- Ca2PbUO6 (space group R3, no. 146): HSE06 theoretical electronic band gap 3.13 eV
- Mg2In2S5 (space group R3m): r2SCAN+rVV10 ΔE(VB1–VB2) 0.12 eV